compound	symmetry	system	theory	remark	result
amorphous multicomponent oxide with In, Ga and Zn cations in a mole ratio of 1:3:6	-	Ga atom (bonded to 4 O; 3.74 Å from the defect) at an O vacancy (charge +2; the missing O was bonded to 1 Ga and 2 Zn; nearest metals Ga at 1.8 Å, Zn at 2.6 Å, Zn at 3.0 Å, Zn at 3.3 Å and Zn at 3.5 Å)	r²SCAN	not checked against measurements; a learned potential made the glass; includes a lasting rearrangement of the glass; without the cell's charged background, about 0.2 eV higher per unit of positive charge; with the core hole its sign may differ	initial-state chemical shift of the Ga 1s binding energy from its mean in the defect-free film 0.38 eV; ΔEB(Ga 1s, initial state) with respect to the same site in the defect-free cell 0.38 eV
anatase TiO2 with 1 Sc for Ti and 1 P for Ti in 8 formula units	-	lowest arrangement found, stress-free, space group Cm, the ideal anatase cell's axes a ≤ b	GGA-PBEsol	not checked against measurements	a 3.622 angstrom; b-axis lattice constant 3.761 angstrom; c-axis length 9.958 angstrom; V/Z 33.91 Å³
SrGeO3	Pm-3m	-	r2SCAN+rVV10 with PBEsol's Born charges and ε∞	its symmetry isn't settled; the gap is narrow, which makes responses unsure	total (electronic + ionic) dielectric constant (at 0 K) 20
4H-SiC	-	Au incorporated on the Si sublattice (Au_Si), 4H polytype, hexagonal (h) Si site, charge -1, 2 unpaired electrons	r2SCAN + T-matrix	not checked against measurements; the defect's scattering is probably a little low; a weak resonance can come from the cell's size; leaves out scattering by the defect's spin or reorientation; the force constants are rough; sensitive to a small gap between the defect's levels	ν_res for phonon scattering 2.2 THz
non-crystalline SiO2 carrying 4.1 OH per nm² of surface	-	C atom (in a molecule with no bond to the surface; bonded to 3 H and N; one of 6 alike) of intact adsorbed HfCp(NMe2)3, coverage 0.69 per nm²	PBEsol ΔSCF on r2SCAN+rVV10 geometries	not checked against measurements; one small patch, and a learned potential made the glass; the surface is metastable, as it has a lower form; at best metastable, as a reacted form is lower	binding-energy shift of the C 1s photoelectron line from that of C with 3 H and one N as bonded neighbours in the gaseous HfCp(NMe2)3 precursor 0.11 eV
reaction Cu(P(CH3)3)(acac)* + O* → Cu(CH3C(O)CHC(CH2)O)(P(CH3)3)* + OH* on Cu(111)	-	acac: acetylacetonate	optB88-vdW//rev-vdW-DF2	the same calculation in rev-vdW-DF2 missed its lab check	transition-state energy relative to the separately adsorbed reactants 0.49 eV
InGaZnO4 in the amorphous phase	-	Ga atom (neighbours O at 1.79, 1.85 and 1.89 Å; H at 1.61 Å; nearest metal Ga at 2.99 Å; 1.61 Å from the defect) at an O vacancy holding one H (charge +1; as H on metal; the missing O was bonded to 1 In, 1 Ga and 2 Zn; nearest metals Ga at 1.9 Å, Zn at 2.3 Å, Zn at 2.4 Å, In at 2.5 Å and Zn at 3.2 Å)	HSE06 ΔSCF on r2SCAN geometries	not checked against measurements; a learned potential made the glass; without the cell's charged background, about 0.2 eV higher per unit of positive charge	Ga 2p core-level shift (CLS) from the mean Ga binding energy in the pristine film -0.09 eV
m-HfO2	-	O vacancy defect (Vac_O), on the O site with 3 Hf neighbours at a mean 2.08 Å, net spin 0 μB at charge +2 and 1 μB at charge +1	r²SCAN	from an extrapolated curve; such barriers missed their lab check, and real ones can be far lower	classical electron trapping barrier from configuration-coordinate potential energy curves, defect charge +2 before capture 0.07 eV
short-circuited TiN(111)/Hf0.5Zr0.5O2(001)/TiN(111) capacitor with a polar Pca2_1 film and Ti-terminated electrodes	-	8 cation planes thick, ordered alloy, rock-salt TiN strained to fit the film, abrupt single-domain model, polarization counted from cubic fluorite, polarized from bottom to top, with one O vacancy between cation planes 6 and 7 from the bottom, on a site that is fourfold in the bulk, one per 79 Å², neutral cell, planes counted from the interface that the polarization points away from	r2SCAN+rVV10	not checked against measurements; the film became distorted at an interface	layer-resolved defect-induced band shift vs. EF (cation layer 7) 0.10 eV; layer-resolved defect-induced band shift vs. EF (cation layer 8) 0.00 eV
[Ru(NH2OH)(H2O)5]²⁺(aq) + NH2OH(aq) ⇌ [Ru(NH2OH)2(H2O)4]²⁺(aq) + H2O	-	ligand, in any protonation state: hydroxylamine	ωB97M-V/SMD//B3LYP-D4 with 12 explicit outer waters plus a DLPNO-CCSD(T) correction found without them	the same calculation in ωB97M-V/SMD missed its lab check; the method's mean absolute error on like measurements is 2.3 log units	log10 of the stability constant at 25 °C 8.0
a 6-atom Al cluster on Si(111), with one CH3 on each top Si atom	-	lowest form found, unreacted with the surface	GGA-PBEsol	the same calculation in r2SCAN+rVV10 missed its lab check; may include a change of the surface itself	adatom detachment energy (one atom, final state an isolated adatom) 3.24 eV
SiH2OH* → SiH2* + OH* on Ru(10-11)	-	-	rev-vdW-DF2	this method missed its lab check; the barrier may be far too high, as the path may not begin at the reactant's lowest pose; no saddle, as the path falls straight to the products	energy of the highest point on the proposed path relative to the adsorbed reactant 0.94 eV